Relaxed structures from a DFT study of these cases:
- rutile TiO2 with 2 Al for Ti and 1 Mo for Ti in 16 formula units; lowest arrangement found, stress-free
- anatase TiO2 with 2 Al for Ti and 1 Mo for Ti in 16 formula units; lowest arrangement found, stress-free
- α-PbO2-type TiO2 with 2 Al for Ti and 1 Mo for Ti in 16 formula units; lowest arrangement found, stress-free

They can include metastable forms, forms that only their symmetry keeps from distorting, and reference structures, such as a clean host or a free molecule. Many lattices were held, and may come from another functional. Learned potentials proposed many of the starting structures, and made any amorphous part.

A crystal, started in the rutile structure (Al2MoTi13O32), loosely relaxed in PBEsol with the lattice free:
{"group": "Cm", "cell": {"a": 11.729, "b": 13.009, "c": 8.72, "beta": 132.23}, "sites": [["Al", "2a", 0.248, 0.5, 0.9996], ["Al", "2a", 0.3734, 0.5, 0.4935], ["Mo", "2a", 0.125, 0, 0.4876], ["O", "2a", 0.0228, 0, 0.7953], ["O", "2a", 0.0257, 0.5, 0.8023], ["O", "2a", 0.2186, 0, 0.1941], ["O", "2a", 0.2261, 0.5, 0.1978], ["O", "2a", 0.2705, 0, 0.7971], ["O", "2a", 0.2743, 0.5, 0.807], ["O", "2a", 0.4689, 0.5, 0.2005], ["O", "2a", 0.4719, 0, 0.1946], ["O", "4b", 0.0264, 0.251, 0.3049], ["O", "4b", 0.2207, 0.2515, 0.6937], ["O", "4b", 0.2415, 0.0987, 0.4989], ["O", "4b", 0.2477, 0.153, 0.9988], ["O", "4b", 0.249, 0.3507, 0.0002], ["O", "4b", 0.2528, 0.4049, 0.499], ["O", "4b", 0.2762, 0.2498, 0.3052], ["O", "4b", 0.4704, 0.2493, 0.6936], ["O", "4b", 0.4977, 0.1522, 0.9991], ["O", "4b", 0.4981, 0.3489, 0.9994], ["O", "4b", 0.499, 0.4038, 0.4996], ["O", "4b", 0.4992, 0.0969, 0.4992], ["Ti", "2a", 0.0021, 0, 0.9848], ["Ti", "2a", 0.0144, 0.5, 0.0169], ["Ti", "2a", 0.136, 0.5, 0.5197], ["Ti", "2a", 0.2554, 0, 0.0015], ["Ti", "2a", 0.3901, 0, 0.5102], ["Ti", "4b", 0.1312, 0.2539, 0.9993], ["Ti", "4b", 0.2499, 0.2629, 0.4994], ["Ti", "4b", 0.3795, 0.2529, 0.9998], ["Ti", "4b", 0.4997, 0.2559, 0.4995]]}

A crystal, started in the rutile structure (Al2MoTi13O32), loosely relaxed in PBEsol with the lattice free:
{"group": "Cm", "cell": {"a": 11.717, "b": 12.998, "c": 8.726, "beta": 132.17}, "sites": [["Al", "2a", 0.1238, 0, 0.0064], ["Al", "2a", 0.2421, 0, 0.4932], ["Mo", "2a", 0.4994, 0.5, 0.5148], ["O", "2a", 0.0962, 0, 0.1973], ["O", "2a", 0.0971, 0.5, 0.1941], ["O", "2a", 0.1414, 0, 0.7984], ["O", "2a", 0.1474, 0.5, 0.7974], ["O", "2a", 0.3401, 0, 0.1902], ["O", "2a", 0.3437, 0.5, 0.1924], ["O", "2a", 0.3934, 0, 0.7959], ["O", "2a", 0.4035, 0.5, 0.8013], ["O", "4b", 0.0918, 0.2506, 0.6894], ["O", "4b", 0.1188, 0.0955, 0.4964], ["O", "4b", 0.1194, 0.3466, 0.9942], ["O", "4b", 0.1205, 0.1493, 0.9957], ["O", "4b", 0.1208, 0.4029, 0.4965], ["O", "4b", 0.1473, 0.2496, 0.3007], ["O", "4b", 0.342, 0.2508, 0.6889], ["O", "4b", 0.3661, 0.0955, 0.4963], ["O", "4b", 0.3695, 0.1512, 0.9943], ["O", "4b", 0.3696, 0.3476, 0.9951], ["O", "4b", 0.3758, 0.4016, 0.4931], ["O", "4b", 0.3981, 0.2485, 0.3008], ["Ti", "2a", 0.1141, 0.5, 0.9748], ["Ti", "2a", 0.2477, 0.5, 0.5171], ["Ti", "2a", 0.3831, 0.5, 0.015], ["Ti", "2a", 0.3891, 0, 0.012], ["Ti", "2a", 0.4853, 0, 0.4803], ["Ti", "4b", 0.0016, 0.2462, 0.9953], ["Ti", "4b", 0.1208, 0.2472, 0.4964], ["Ti", "4b", 0.2493, 0.247, 0.9946], ["Ti", "4b", 0.3689, 0.2375, 0.4934]]}

A crystal, started in the rutile structure (Al2MoTi13O32), relaxed in PBEsol with the lattice free:
{"group": "Cm", "cell": {"a": 11.707, "b": 13.007, "c": 8.715, "beta": 132.17}, "sites": [["Al", "2a", 0.2441, 0.5, 0.49], ["Al", "2a", 0.4932, 0.5, 0.4923], ["Mo", "2a", 0.2512, 0, 0.4988], ["O", "2a", 0.0883, 0, 0.1859], ["O", "2a", 0.0914, 0.5, 0.1912], ["O", "2a", 0.1408, 0.5, 0.7949], ["O", "2a", 0.1437, 0, 0.7914], ["O", "2a", 0.3371, 0, 0.1871], ["O", "2a", 0.3439, 0.5, 0.1921], ["O", "2a", 0.39, 0.5, 0.7891], ["O", "2a", 0.3917, 0, 0.7924], ["O", "4b", 0.0881, 0.25, 0.6848], ["O", "4b", 0.1155, 0.1521, 0.9895], ["O", "4b", 0.116, 0.3482, 0.9904], ["O", "4b", 0.1168, 0.0958, 0.4899], ["O", "4b", 0.1188, 0.4032, 0.4904], ["O", "4b", 0.143, 0.2513, 0.2945], ["O", "4b", 0.3385, 0.2511, 0.6854], ["O", "4b", 0.3582, 0.0984, 0.4891], ["O", "4b", 0.3655, 0.3479, 0.9896], ["O", "4b", 0.366, 0.1518, 0.9903], ["O", "4b", 0.3677, 0.406, 0.4907], ["O", "4b", 0.3932, 0.2502, 0.2947], ["Ti", "2a", 0.0073, 0.5, 0.4965], ["Ti", "2a", 0.1083, 0, 0.9712], ["Ti", "2a", 0.1314, 0.5, 0.0125], ["Ti", "2a", 0.3677, 0.5, 0.9881], ["Ti", "2a", 0.3706, 0, 0.004], ["Ti", "4b", 0.1162, 0.2494, 0.4898], ["Ti", "4b", 0.2423, 0.2501, 0.9899], ["Ti", "4b", 0.3661, 0.2666, 0.4896], ["Ti", "4b", 0.4924, 0.2498, 0.9896]]}

A crystal, started in the rutile structure (Al2MoTi13O32), relaxed in r2SCAN+rVV10 with the lattice free:
{"group": "Cm", "cell": {"a": 11.744, "b": 12.977, "c": 8.717, "beta": 132.33}, "sites": [["Al", "2a", 0.2448, 0.5, 0.4903], ["Al", "2a", 0.4932, 0.5, 0.4923], ["Mo", "2a", 0.2512, 0, 0.4975], ["O", "2a", 0.0887, 0, 0.1864], ["O", "2a", 0.092, 0.5, 0.1921], ["O", "2a", 0.1413, 0.5, 0.7949], ["O", "2a", 0.1431, 0, 0.7905], ["O", "2a", 0.3376, 0, 0.1874], ["O", "2a", 0.3442, 0.5, 0.1929], ["O", "2a", 0.3899, 0.5, 0.7885], ["O", "2a", 0.3917, 0, 0.7921], ["O", "4b", 0.0882, 0.2503, 0.685], ["O", "4b", 0.1155, 0.1521, 0.9893], ["O", "4b", 0.1162, 0.3483, 0.9908], ["O", "4b", 0.1163, 0.0958, 0.4901], ["O", "4b", 0.12, 0.4033, 0.4906], ["O", "4b", 0.1431, 0.2512, 0.2944], ["O", "4b", 0.3388, 0.251, 0.6856], ["O", "4b", 0.3584, 0.0984, 0.4894], ["O", "4b", 0.3658, 0.348, 0.99], ["O", "4b", 0.366, 0.1517, 0.99], ["O", "4b", 0.368, 0.4062, 0.4907], ["O", "4b", 0.3932, 0.2499, 0.2947], ["Ti", "2a", 0.008, 0.5, 0.4955], ["Ti", "2a", 0.1074, 0, 0.9701], ["Ti", "2a", 0.1315, 0.5, 0.0139], ["Ti", "2a", 0.3662, 0.5, 0.9872], ["Ti", "2a", 0.3699, 0, 0.003], ["Ti", "4b", 0.1162, 0.2489, 0.4898], ["Ti", "4b", 0.2413, 0.25, 0.9899], ["Ti", "4b", 0.366, 0.2666, 0.4898], ["Ti", "4b", 0.4915, 0.2499, 0.9897]]}

A crystal, started in the rutile structure (Al2MoTi13O32), relaxed in LDA with the lattice free:
{"group": "Fmm2", "cell": {"a": 12.804, "b": 12.886, "c": 11.622}, "sites": [["Al", "4a", 0, 0, 0.2431], ["Al", "4a", 0, 0, 0.4906], ["Mo", "4a", 0, 0, 0.7441], ["O", "8c", 0, 0.0944, 0.3665], ["O", "8c", 0, 0.0962, 0.6164], ["O", "8c", 0, 0.0969, 0.1179], ["O", "8c", 0, 0.0983, 0.8595], ["O", "8d", 0.149, 0, 0.2398], ["O", "8d", 0.1493, 0, 0.4926], ["O", "8d", 0.1517, 0, 0.7404], ["O", "8d", 0.1519, 0, 0.9878], ["O", "16e", 0.0978, 0.2499, 0.4904], ["O", "16e", 0.0979, 0.2491, 0.2404], ["O", "16e", 0.2498, 0.1517, 0.3653], ["O", "16e", 0.2498, 0.1517, 0.1153], ["Ti", "4a", 0, 0, 0.0004], ["Ti", "8b", 0.25, 0.25, 0.2408], ["Ti", "8b", 0.25, 0.25, 0.4906], ["Ti", "8c", 0, 0.2346, 0.3656], ["Ti", "8c", 0, 0.248, 0.1156], ["Ti", "8d", 0.2396, 0, 0.3672], ["Ti", "8d", 0.2461, 0, 0.1146]]}

A crystal, started in the columbite structure (2 Al, 1 Mo, 32 O and 13 Ti atoms), loosely relaxed in PBEsol with the lattice free:
48
Lattice="4.5146 5.4718 0.0022 4.5307 -5.4852 -0.0015 -0.0007 -0.0034 -9.744" pbc="T T T"
O 8.006 -0.637 -9.368
O 3.29 2.105 -9.355
O 3.296 -3.369 -9.33
O 3.451 -0.678 -9.305
Ti 4.483 -4.536 -8.524
Al 2.255 -1.919 -8.514
Ti 6.802 -1.792 -8.53
Ti 4.568 0.998 -8.518
O 5.741 -3.388 -7.701
O 1.062 -0.671 -7.712
O 5.565 -0.636 -7.7
O 5.756 2.114 -7.706
O 3.289 -2.078 -6.929
O 3.488 0.633 -6.903
O 8.025 0.622 -6.9
O 3.272 3.388 -6.9
Ti 4.451 -0.92 -6.16
Ti 4.618 4.525 -6.203
Ti 2.202 1.745 -6.124
Ti 6.844 1.798 -5.999
O 5.562 0.659 -5.252
O 5.758 -2.095 -5.222
O 1.004 0.665 -5.237
O 5.762 3.387 -5.248
O 3.328 -3.406 -4.458
O 3.517 -0.638 -4.463
O 3.292 2.111 -4.499
O 7.965 -0.678 -4.412
Ti 4.5 0.997 -3.685
Al 4.562 -4.603 -3.637
Ti 2.299 -1.799 -3.644
Mo 6.746 -1.785 -3.635
O 5.776 -3.377 -2.859
O 5.603 -0.655 -2.852
O 1.023 -0.62 -2.856
O 5.735 2.091 -2.812
O 8.042 0.688 -2.071
O 3.29 3.385 -2.091
O 3.303 -2.083 -2.031
O 3.494 0.646 -2.043
Ti 6.843 1.755 -1.252
Ti 2.239 1.784 -1.211
Ti 4.631 4.531 -1.185
Ti 4.414 -0.919 -1.048
O 5.763 -2.096 -0.408
O 1.037 0.638 -0.392
O 5.541 0.64 -0.396
O 5.764 3.414 -0.365

A crystal, started in the columbite structure (2 Al, 1 Mo, 32 O and 13 Ti atoms), loosely relaxed in PBEsol with the lattice free:
48
Lattice="4.4919 5.458 0.0053 4.5456 -5.5026 -0.0036 -0.0018 -0.008 -9.7398" pbc="T T T"
O 3.316 -3.416 -9.37
O 3.485 -0.672 -9.363
O 3.29 2.069 -9.355
O 7.989 -0.697 -9.34
Ti 4.568 -4.526 -8.534
Ti 2.218 -1.772 -8.498
Ti 4.465 0.898 -8.546
Ti 6.825 -1.91 -8.43
O 5.777 -3.42 -7.704
O 1.01 -0.671 -7.688
O 5.56 -0.689 -7.689
O 5.724 2.05 -7.722
O 3.28 -2.117 -6.899
O 3.484 0.599 -6.91
O 7.991 0.572 -6.916
O 3.302 3.38 -6.887
Ti 6.726 1.673 -6.153
Ti 4.569 -0.995 -6.135
Al 4.471 4.651 -6.113
Ti 2.362 1.793 -5.996
O 5.759 -2.127 -5.259
O 1.019 0.625 -5.292
O 5.51 0.628 -5.243
O 5.703 3.39 -5.241
O 3.293 -3.385 -4.524
O 8.049 -0.695 -4.502
O 3.442 -0.696 -4.424
O 3.309 2.044 -4.446
Ti 4.524 -4.502 -3.729
Mo 2.166 -1.832 -3.691
Ti 6.838 -1.792 -3.676
Al 4.533 0.828 -3.64
O 1.085 -0.658 -2.855
O 5.548 -0.653 -2.864
O 5.745 2.075 -2.875
O 5.75 -3.428 -2.844
O 3.286 -2.114 -2.103
O 8.008 0.6 -2.073
O 3.51 0.665 -2.072
O 3.289 3.385 -2.044
Ti 2.298 1.752 -1.286
Ti 4.602 -0.987 -1.212
Ti 6.794 1.737 -1.217
Ti 4.446 4.518 -1.114
O 5.764 -2.112 -0.41
O 1.031 0.632 -0.405
O 5.557 0.604 -0.405
O 5.728 3.359 -0.415

A crystal, started in the columbite structure (Al2MoTi13O32), loosely relaxed in PBEsol with the lattice free:
{"group": "C2", "cell": {"a": 9.057, "b": 10.954, "c": 9.739, "beta": 90.04}, "sites": [["Al", "2a", 0, 0.422, 0], ["Al", "2b", 0, 0.4251, 0.5], ["Mo", "2a", 0, 0.9099, 0], ["O", "4c", 0.1117, 0.0574, 0.0852], ["O", "4c", 0.1118, 0.439, 0.8376], ["O", "4c", 0.112, 0.9416, 0.3328], ["O", "4c", 0.1124, 0.4402, 0.3367], ["O", "4c", 0.1136, 0.5572, 0.5846], ["O", "4c", 0.1145, 0.9418, 0.8411], ["O", "4c", 0.1152, 0.5586, 0.0833], ["O", "4c", 0.116, 0.0588, 0.5831], ["O", "4c", 0.1299, 0.8111, 0.0829], ["O", "4c", 0.1322, 0.3123, 0.5811], ["O", "4c", 0.1349, 0.1926, 0.3338], ["O", "4c", 0.1357, 0.8078, 0.586], ["O", "4c", 0.1366, 0.3103, 0.0807], ["O", "4c", 0.1368, 0.191, 0.8335], ["O", "4c", 0.137, 0.6898, 0.8359], ["O", "4c", 0.1372, 0.6917, 0.3336], ["Ti", "2b", 0, 0.909, 0.5], ["Ti", "4c", 0.0008, 0.5867, 0.2457], ["Ti", "4c", 0.0034, 0.0867, 0.7406], ["Ti", "4c", 0.2334, 0.3391, 0.7381], ["Ti", "4c", 0.2335, 0.3353, 0.2483], ["Ti", "4c", 0.2424, 0.665, 0.5007], ["Ti", "4c", 0.2434, 0.1617, 0.003]]}

A crystal, started in the columbite structure (Al2MoTi13O32), loosely relaxed in PBEsol with the lattice free:
{"group": "C2", "cell": {"a": 9.043, "b": 10.967, "c": 9.737, "beta": 90.04}, "sites": [["Al", "4c", 0.001, 0.9204, 0.7481], ["Mo", "2a", 0, 0.0884, 0], ["O", "4c", 0.1105, 0.9394, 0.0881], ["O", "4c", 0.1116, 0.054, 0.8414], ["O", "4c", 0.1126, 0.9389, 0.5876], ["O", "4c", 0.1134, 0.0562, 0.3326], ["O", "4c", 0.1138, 0.5572, 0.3334], ["O", "4c", 0.1146, 0.5578, 0.8342], ["O", "4c", 0.1151, 0.4382, 0.0841], ["O", "4c", 0.1152, 0.4395, 0.5851], ["O", "4c", 0.1321, 0.1872, 0.083], ["O", "4c", 0.1333, 0.8083, 0.332], ["O", "4c", 0.1339, 0.6893, 0.5814], ["O", "4c", 0.1347, 0.8081, 0.8328], ["O", "4c", 0.1354, 0.3071, 0.8369], ["O", "4c", 0.1364, 0.3063, 0.3348], ["O", "4c", 0.1367, 0.1891, 0.5854], ["O", "4c", 0.1376, 0.6889, 0.0815], ["Ti", "2a", 0, 0.5823, 0], ["Ti", "2b", 0, 0.0862, 0.5], ["Ti", "2b", 0, 0.5749, 0.5], ["Ti", "4c", 0.0008, 0.4081, 0.2464], ["Ti", "4c", 0.2362, 0.8382, 0.9959], ["Ti", "4c", 0.2395, 0.6741, 0.2563], ["Ti", "4c", 0.2415, 0.663, 0.74], ["Ti", "4c", 0.2429, 0.8399, 0.5003]]}

A crystal, started in the columbite structure (2 Al, 1 Mo, 32 O and 13 Ti atoms), loosely relaxed in PBEsol with the lattice free:
48
Lattice="4.5175 5.4823 0.0031 4.5256 -5.489 0.005 -0.0088 0.0016 -9.7359" pbc="T T T"
O 3.265 -3.376 -9.316
O 7.961 -0.677 -9.29
O 3.483 -0.641 -9.315
O 3.279 2.111 -9.314
Ti 2.195 -1.799 -8.614
Ti 4.525 0.98 -8.57
Ti 4.501 -4.49 -8.465
Al 6.78 -1.939 -8.502
O 5.746 -3.373 -7.683
O 1.035 -0.654 -7.684
O 5.74 2.085 -7.668
O 5.557 -0.667 -7.608
O 3.327 -2.075 -6.867
O 3.502 0.615 -6.899
O 7.991 0.649 -6.872
O 3.248 3.393 -6.907
Mo 4.531 -0.989 -6.083
Ti 4.48 4.503 -6.115
Ti 6.717 1.742 -6.01
Ti 2.345 1.768 -6.035
O 5.703 -2.084 -5.253
O 1.035 0.662 -5.261
O 5.755 3.383 -5.274
O 5.506 0.637 -5.207
O 3.296 -3.414 -4.476
O 7.994 -0.664 -4.466
O 3.506 -0.633 -4.505
O 3.288 2.085 -4.456
Ti 4.55 -4.545 -3.668
Ti 2.148 -1.841 -3.581
Al 4.497 0.85 -3.606
Ti 6.866 -1.815 -3.548
O 5.737 -3.384 -2.802
O 1.015 -0.64 -2.833
O 5.541 -0.645 -2.839
O 5.723 2.087 -2.839
O 3.275 -2.11 -2.029
O 7.991 0.631 -2.025
O 3.487 0.664 -2.046
O 3.293 3.383 -2.001
Ti 6.753 1.794 -1.27
Ti 4.58 -1.006 -1.198
Ti 2.285 1.737 -1.226
Ti 4.415 4.629 -1.085
O 1.011 0.643 -0.37
O 5.557 0.635 -0.385
O 5.717 3.387 -0.39
O 5.759 -2.073 -0.337

A crystal, started in the columbite structure (2 Al, 1 Mo, 32 O and 13 Ti atoms), relaxed in PBEsol with the lattice free:
48
Lattice="4.5244 5.4828 0.0009 4.5215 -5.4804 0.0039 -0.0052 0.0026 -9.7386" pbc="T T T"
O 3.281 -3.382 -9.353
O 3.468 -0.657 -9.365
O 3.263 2.124 -9.384
O 7.989 -0.646 -9.326
Al 6.778 -1.871 -8.488
Ti 2.247 -1.781 -8.536
Ti 4.378 -4.545 -8.38
Ti 4.668 0.878 -8.443
O 5.754 -3.367 -7.719
O 1.01 -0.627 -7.702
O 5.564 -0.645 -7.721
O 5.77 2.091 -7.673
O 3.282 -2.111 -6.896
O 3.49 0.633 -6.922
O 7.975 0.681 -6.859
O 3.27 3.404 -6.933
Ti 4.511 -0.958 -6.13
Ti 2.236 1.779 -6.122
Al 6.783 1.932 -6.074
Ti 4.49 4.488 -6.116
O 5.729 -2.1 -5.253
O 1.04 0.653 -5.252
O 5.592 0.681 -5.299
O 5.745 3.376 -5.275
O 3.275 -3.401 -4.485
O 3.506 -0.623 -4.475
O 8.004 -0.626 -4.46
O 3.274 2.111 -4.472
Ti 4.616 0.948 -3.814
Ti 4.448 -4.528 -3.707
Ti 6.761 -1.777 -3.704
Ti 2.225 -1.745 -3.647
O 1.024 -0.654 -2.814
O 5.549 -0.638 -2.823
O 5.737 2.098 -2.83
O 5.738 -3.363 -2.741
O 3.297 -2.08 -2.047
O 3.436 0.677 -2.014
O 8.018 0.653 -2.022
O 3.276 3.369 -2.042
Ti 4.568 -1.006 -1.181
Mo 2.276 1.75 -1.186
Ti 6.77 1.815 -1.235
Ti 4.424 4.522 -1.17
O 5.783 -2.084 -0.354
O 1.065 0.669 -0.416
O 5.526 0.654 -0.421
O 5.733 3.4 -0.386

A crystal, started in the columbite structure (2 Al, 1 Mo, 32 O and 13 Ti atoms), loosely relaxed in r2SCAN+rVV10 with the lattice free:
48
Lattice="4.5184 5.4805 0.0016 4.5179 -5.4801 0.0038 -0.0058 0.0019 -9.741" pbc="T T T"
O 3.281 -3.374 -9.358
O 3.46 -0.65 -9.369
O 3.258 2.129 -9.388
O 7.971 -0.647 -9.325
Al 6.768 -1.869 -8.492
Ti 2.244 -1.78 -8.533
Ti 4.368 -4.541 -8.378
Ti 4.666 0.879 -8.444
O 5.745 -3.361 -7.722
O 1.011 -0.622 -7.7
O 5.563 -0.648 -7.726
O 5.762 2.091 -7.667
O 3.28 -2.119 -6.896
O 3.484 0.626 -6.927
O 7.959 0.679 -6.858
O 3.265 3.398 -6.945
Ti 4.51 -0.966 -6.132
Ti 2.233 1.776 -6.129
Al 6.776 1.927 -6.073
Ti 4.482 4.48 -6.117
O 1.04 0.646 -5.253
O 5.593 0.677 -5.302
O 5.737 3.365 -5.278
O 5.721 -2.108 -5.25
O 3.274 -3.398 -4.492
O 3.5 -0.621 -4.48
O 7.994 -0.629 -4.461
O 3.275 2.112 -4.478
Ti 4.614 0.95 -3.819
Ti 4.445 -4.525 -3.71
Ti 6.755 -1.78 -3.7
Ti 2.222 -1.743 -3.651
O 1.028 -0.647 -2.811
O 5.548 -0.633 -2.823
O 5.727 2.104 -2.829
O 5.731 -3.36 -2.736
O 3.297 -2.083 -2.049
O 8.003 0.647 -2.024
O 3.429 0.674 -2.02
O 3.276 3.363 -2.042
Ti 4.567 -1.01 -1.179
Mo 2.275 1.737 -1.181
Ti 6.764 1.813 -1.236
Ti 4.416 4.517 -1.166
O 1.063 0.666 -0.409
O 5.523 0.652 -0.419
O 5.72 3.396 -0.38
O 5.775 -2.087 -0.348

A crystal, started in the columbite structure (2 Al, 1 Mo, 32 O and 13 Ti atoms), loosely relaxed in LDA with the lattice free:
48
Lattice="4.4883 5.43 0.002 4.4841 -5.4265 0.0045 -0.0071 0.0022 -9.6682" pbc="T T T"
O 3.256 -3.342 -9.287
O 3.438 -0.641 -9.297
O 7.919 -0.637 -9.253
O 3.242 2.103 -9.308
Ti 2.23 -1.768 -8.465
Al 6.723 -1.85 -8.424
Ti 4.618 0.875 -8.388
Ti 4.342 -4.504 -8.323
O 5.705 -3.333 -7.667
O 5.519 -0.638 -7.668
O 1 -0.618 -7.647
O 5.723 2.074 -7.618
O 3.46 0.624 -6.872
O 3.24 3.367 -6.879
O 3.255 -2.093 -6.845
O 7.907 0.669 -6.802
Ti 4.482 -0.941 -6.088
Ti 2.216 1.766 -6.079
Ti 4.452 4.453 -6.069
Al 6.727 1.91 -6.028
O 5.547 0.666 -5.264
O 5.679 -2.088 -5.214
O 1.03 0.639 -5.214
O 5.695 3.34 -5.237
O 3.242 -3.365 -4.449
O 3.477 -0.617 -4.441
O 7.937 -0.618 -4.424
O 3.244 2.089 -4.435
Ti 4.576 0.934 -3.779
Ti 4.414 -4.487 -3.676
Ti 6.706 -1.765 -3.676
Ti 2.208 -1.733 -3.628
O 1.013 -0.642 -2.791
O 5.504 -0.629 -2.803
O 5.687 2.082 -2.808
O 5.686 -3.33 -2.72
O 3.269 -2.059 -2.034
O 7.952 0.647 -2.004
O 3.417 0.665 -2.004
O 3.249 3.332 -2.027
Ti 4.527 -0.988 -1.172
Mo 2.257 1.737 -1.176
Ti 6.715 1.808 -1.223
Ti 4.394 4.485 -1.162
O 5.74 -2.066 -0.352
O 5.482 0.647 -0.419
O 1.048 0.659 -0.406
O 5.688 3.367 -0.382
